DFT results

ordered Al₀.₂₅In₀.₇₅Sb₀.₂₅As₀.₇₅ (#160), neutral antisite Al on the In sublattice (Al_In), 32-atom simulation cell by DFT (PBE) → theoretical gap between the highest occupied and lowest unoccupied levels 0.170 eV
cobalt triantimonide skutterudite, neutral Sb monovacancy (V_Sb), 32-atom simulation cell by DFT (PBE) → theoretical gap between the highest occupied and lowest unoccupied levels 0.000 eV
calcite calcium carbonate (#167), neutral Li interstitial (Liᵢ), 40-atom simulation cell by PBE0@PBE → theoretical gap between the highest occupied and lowest unoccupied levels 3.587 eV, total magnetic moment per cell 1 μB, largest on-site spin moment 0.198 μB
kesterite-type CZTS, Ga substitutional on Sn (Ga_Sn), 1 of 4 replaced by DFT (PBE) → theoretical gap between the highest occupied and lowest unoccupied levels 0.000 eV
gallium antimonide (GaSb) (#36), at a (101̄0) biaxial strain of -1% by AM05 → theoretical gap between the highest occupied and lowest unoccupied levels 0.021 eV
In4PAsSb2 (R3m), neutral In-on-Sb antisite (site 1 of 2), 32-atom cell by DFT (PBE) → theoretical gap between the highest occupied and lowest unoccupied levels 0.000 eV
ordered InAs₀.₇₅Sb₀.₂₅ (#8) by DFT (r2SCAN) → theoretical gap between the highest occupied and lowest unoccupied levels 0.000 eV
chalcopyrite MgSnAs2 (I-42d), Sb substituting for Mg, 1 in 8 by PBEsol+D3(BJ) → theoretical gap between the highest occupied and lowest unoccupied levels 0.000 eV